DFT results

r2SCAN run on tetragonal In₈IrSr₂ [P4/mmm] finished: total DOS at the Fermi energy calculated with SOC = 0.40 per eV per atom
r2SCAN+U run on Tl2AgCo3F12 [R-3m] finished: NN Co–F separation = 1.84 Å, NN Ag–F separation = 2.51 Å, NN Tl–F separation = 2.69 Å
r2SCAN+rVV10 run on tetragonal SnLa₄Se₃ [I4/mmm] finished: modulus of rigidity (G) = 36.7 GPa, elastic modulus = 93.0 GPa, Poisson's coefficient ν = 0.27, density = 6.30 g/cm^3, incompressibility K = 66.5 GPa, universal anisotropy = 2.0
HSE06 run on trigonal ThGaInCl₆ [P3̄1c] finished: theoretical band-gap energy = 4.2 eV
r2SCAN+U run on Mn3Nb(PO4)6 [R3] finished: DOS(EF) = 0.36 per eV per atom
r2SCAN+rVV10 run on Mg2Al2Po5 [P-3m1] finished: modulus of rigidity (G) = 15.1 GPa, elastic modulus = 38.7 GPa, Poisson's coefficient ν = 0.28, density = 6.49 g/cm^3, incompressibility K = 29.2 GPa, universal anisotropy = 0.52
r2SCAN run on tetragonal Pd₃IrCa₂Ge₄ [P4̄m2] finished: Ge 4p orbital occupancy per atom = 3.0, barycentre of the filled part of the Ge 4p band referenced to the Fermi energy = -3.58 eV
r2SCAN run on tetragonal Rh₄BaP₂ [P4₂/mnm] finished: Ba 5p orbital occupancy per atom = 5.9, barycentre of the filled part of the Ba 5p band referenced to the Fermi energy = -12.73 eV, Rh 4d orbital occupancy per atom = 8.3, barycentre of the filled part of the Rh 4d band referenced to the Fermi energy = -2.62 eV, P 3p orbital occupancy per atom = 3.6, barycentre of the filled part of the P 3p band referenced to the Fermi energy = -4.52 eV
r2SCAN run on monoclinic Zn₄V₃ [P2₁/m] finished: magnetisation μ0M = 0.009 T, spin polarisation at the Fermi level = 8 %
r2SCAN+rVV10 run on tetragonal ZrBaSe₂S [P4/mmm] finished: Ba 5p orbital occupancy per atom = 6.0, normalized first moment of the occupied Ba 5p projected density of states about the VBM = -13.32 eV, Zr 4d orbital occupancy per atom = 2.8, Se 4p orbital occupancy per atom = 4.9, normalized first moment of the occupied Se 4p projected density of states about the VBM = -2.34 eV, S 3p orbital occupancy per atom = 4.9
r2SCAN run on tetragonal TlFr₂F₄ [I4/mmm] finished: reflectivity at 450 nm = 5 %, reflectivity at 550 nm = 3 %, reflectivity at 633 nm = 3 %, reflectivity at 650 nm = 3 %
r2SCAN run on tetragonal CuK₂CsO₂ [I4/mmm] finished: theoretical minimum direct band gap = 1.93 eV
r2SCAN run on cubic FeYb₂S₄ [Fd3̄m] finished: magnitude of the Yb spin magnetic moment with spin-orbit coupling = 0.48 μ_B, magnitude of the Fe spin magnetic moment with spin-orbit coupling = 3.67 μ_B, net spin magnetisation including spin-orbit coupling = 5.73 μB per formula unit
r2SCAN run on orthorhombic Pb₃Pt₃EuLa₂ [Amm2] finished: size of the Eu NMR quadrupolar coupling CQ = 59.5 MHz, highest NQR transition frequency for Eu = 17.6 MHz
r2SCAN+rVV10 run on monoclinic C₂H₆N₆O₂ [Cc] finished: mean atoms-in-molecules (AIM) charge on C = 1.31 e, mean atoms-in-molecules (AIM) charge on H = 0.45 e, mean atoms-in-molecules (AIM) charge on O = -0.60 e, mean atoms-in-molecules (AIM) charge on N = -0.69 e
r2SCAN run on ZnSiTeO6 [P-31c] finished: Te-site Vzz = 4.97 ×10²¹ V/m², EFG asymmetry (Te) = 0.00, O-site Vzz = -11.1 ×10²¹ V/m², EFG asymmetry (O) = 0.74, size of the O NMR quadrupolar coupling CQ = 6.90 MHz, highest NQR transition frequency for O = 1.90 MHz
r2SCAN run on cubic IrNiTiHf [F4̄3m] finished: average volume per atom = 16 Å3/atom
r2SCAN run on tetragonal ordered Hf₀.₂Ti₀.₈Mn [P4/mmm] finished: DOS(EF) = 0.95 per eV per atom
r2SCAN+rVV10 run on rhombohedral Ir₃CoLa₈ [R3̄m] finished: density = 7.89 g/cm^3
r2SCAN+U run on Ba5Mn3O12F [P63/m] finished: electron effective mass = 15.00 m₀
r2SCAN run on orthorhombic AuCoLa₂ [Amm2] finished: Au 5d orbital occupancy per atom = 9.5, barycentre of the filled part of the Au 5d band referenced to the Fermi energy = -5.14 eV
r2SCAN run on monoclinic YRbP₂O₇ [P2₁/c] finished: E_hull = 0.0 meV/atom, atomization energy per atom = 5.78 eV/atom, density = 3.25 g/cm^3
r2SCAN run on tetragonal ordered CaIr₂Ga₁.₅Al₀.₅ [P4̄m2] finished: average volume per atom = 18 Å3/atom
r2SCAN+rVV10 run on tetragonal ZnTlRb₂Cl₅ [I4/mcm] finished: E(VB) − E(VB−1) = 0.18 eV
r2SCAN run on monoclinic Zn₂Pd₄La₃ [C2/m] finished: La 5d orbital occupancy per atom = 2.2, barycentre of the filled part of the La 5d band referenced to the Fermi energy = -2.39 eV, La 4f orbital occupancy per atom = 0.2, barycentre of the filled part of the La 4f band referenced to the Fermi energy = -2.17 eV, Pd 4d orbital occupancy per atom = 9.3, barycentre of the filled part of the Pd 4d band referenced to the Fermi energy = -3.22 eV
r2SCAN run on BaLa5Sn3 [P63/mcm] finished: Bader volume averaged over Ba sites = 29.4 Å3, Bader volume averaged over La sites = 28.2 Å3, Bader volume averaged over Sn sites = 43.7 Å3
r2SCAN+U run on triclinic Al₂CuO₄ [P1] finished: E_form = -2.6 eV/atom; vs expt.: Al2CuO4 (Fd-3m): formation enthalpy = -1823 kJ/mol (298 K)
r2SCAN run on orthorhombic PtScSi₂ [Pnma] finished: Bader volume averaged over Sc sites = 10.9 Å3, Bader volume averaged over Pt sites = 24.4 Å3, Bader volume averaged over Si sites = 16.3 Å3
r2SCAN run on orthorhombic ordered NbAs₀.₅P₀.₅ [Imm2] finished: DOS(EF) = 0.10 per eV per atom
r2SCAN run on orthorhombic ZrMgSr₂S₅ [Cmc2₁] finished: elastic constant C11 = 110 GPa, elastic constant C12 = 22.1 GPa, elastic constant C13 = 23.4 GPa, elastic constant C22 = 65.7 GPa, elastic constant C23 = 26.1 GPa, elastic constant C33 = 46.7 GPa
r2SCAN run on trigonal MgCa₂BaSi₂O₈ [P3̄] finished: ab-plane effective electron mass = 0.41 m₀, conduction-band effective mass along c = 0.50 m₀
r2SCAN run on orthorhombic AlRuLa [Pnma] finished: NN Ru–Al separation = 2.60 Å, NN La–Ru separation = 2.96 Å